Sn5S6 (C2/m), (110) surface | r²SCAN+rVV10 | work function: 4.6 eV
LaCu<sub>5</sub>Sn (#62), (111) face | r²SCAN | work function: 3.1 eV
Y<sub>2</sub>PdIn (#225), (111) face | r²SCAN | work function: 3.1 eV
AuCd-type NbPt, (111) face | r²SCAN | work function: 4.4 eV
Y<sub>2</sub>ReC<sub>2</sub> (#62), (010) face | r²SCAN | work function: 3.5 eV
HfGe (#71), (011) face | r²SCAN | work function: 3.7 eV
Dy2MgSi2 (P4/mbm), (310) surface | r²SCAN | work function: 3.6 eV
orthorhombic SrNbO<sub>3</sub>, (100) face | r²SCAN+rVV10 | work function: 2.8 eV
Zr5Ge4 (P63/mcm), (21-32) surface | r²SCAN | work function: 3.7 eV
Ta2MoIr (Fm-3m), (331) surface | r²SCAN | work function: 4.5 eV
β-La, (111) face | r²SCAN+rVV10 | work function: 3.4 eV [experiment: La (A3 (hexagonal), P63/mmc): work function = 3.3 eV (thermionic emission)]
Nb<sub>3</sub>Mo (#123), (111) face | r²SCAN | work function: 3.9 eV
BaAu2In2 (Pnma), (012) surface | r²SCAN | work function: 3.2 eV
Fe4Ag (Fmmm), (001) surface | r²SCAN | work function: 3.7 eV
Dy2Ir2Zn (Immm), (001) surface | r²SCAN | work function: 2.6 eV
SrMg<sub>6</sub>In<sub>2</sub> (#123), (001) face | r²SCAN | work function: 2.6 eV
Y2Mo3Si4 (P21/c), (110) surface | r²SCAN | work function: 2.8 eV
Rh5Pt2 (I4/mmm), (001) surface | r²SCAN | work function: 5.6 eV
Na<sub>2</sub>CuAl<sub>2</sub> (#166), (0001) face | r²SCAN | work function: 2.6 eV
LaMg<sub>4</sub>Cu<sub>2</sub> (#136), (301) face | r²SCAN | work function: 3.6 eV
SrPdCu (#74), (013) face | r²SCAN | work function: 2.7 eV
GdPd2Ga (Pnma), (101) surface | r²SCAN | work function: 3.1 eV
Nb3Si (I-4), (150) surface | r²SCAN | work function: 3.9 eV
PtAu<sub>5</sub> (#12), (11-2) face | r²SCAN | work function: 5.3 eV